Computed values

Within PBE0, Zn7PdHf8F48 in R-3 is found to have a volume of 16.3 Å3/atom.
ThAsTe in P4/nmm was studied in r²SCAN, where its volume equals 27.7 Å3/atom.
ZrS₂ in R3̄m, #166 was studied in r2SCAN+rVV10, where its volume equals 25.0 Å3/atom.
Within r²SCAN, Y₄CuS₃ in R3̄m, #166 is found to have a volume of 21.7 Å3/atom.
Within r2SCAN+rVV10, MgZrO₃ in R3̄, #148 is found to have a volume of 11.5 Å3/atom.
Within r²SCAN, Ca₂TcN₃ in C2/c, #15 is found to have a volume of 14.0 Å3/atom.
ScRuSn in I4/mmm, #139 was studied in r²SCAN, where its volume equals 20.4 Å3/atom.
Within r²SCAN, TbNiBi in F4̄3m, #216 is found to have a volume of 22.4 Å3/atom.
Within r²SCAN, Hf₂AgN in Cmcm, #63 is found to have a volume of 15.6 Å3/atom.
KCa₈Mn₁₅Sb₁₆ in Cm, #8 was studied in r2SCAN+rVV10, where its volume equals 26.6 Å3/atom.
Ti₃Si in Cmcm, #63 was studied in r²SCAN, where its volume equals 16.2 Å3/atom.
Within r²SCAN, Er₂RuZn₃ in R3̄m, #166 is found to have a volume of 17.6 Å3/atom.
Gd₃SnN in Pm3̄m, #221 was studied in r²SCAN, where its volume equals 22.8 Å3/atom.
Ni₃₂B₂₃As in Pm, #6 (NSP calculation) was studied in r²SCAN, where its volume equals 8.4 Å3/atom.
Bi₈Ga₁₆TeS₃₁ in P1, #1 was studied in r2SCANh, where its volume equals 25.2 Å3/atom.
CrZr₃(P₂O₇)₄ in P1, #1 was studied in r²SCAN, where its volume equals 14.2 Å3/atom.
Cu₄Hg₈AuGa₃S₁₆ in I4̄, #82 was studied in r²SCAN, where its volume equals 22.2 Å3/atom.
Within r2SCAN+rVV10, LaCoSn₂ in P4/nmm, #129 is found to have a volume of 23.7 Å3/atom.
Within r²SCAN, MnGaAl₂ in I4/mmm, #139 is found to have a volume of 14.6 Å3/atom.
Within PBEsol, YCuOSe in P4/nmm, #129 is found to have a volume of 15.8 Å3/atom.
Zn4Cr3Ti(P2O7)4 in P1 was studied in r2SCAN+U, where its volume equals 11.1 Å3/atom.
Within r2SCAN+rVV10, ZrV2Se4 in C2/m is found to have a volume of 21.1 Å3/atom.
CdBeTe₂ in Pna2₁, #33 was studied in r2SCAN+rVV10, where its volume equals 27.9 Å3/atom.
Zr3PdGa3 in Cmcm was studied in r²SCAN, where its volume equals 18.4 Å3/atom.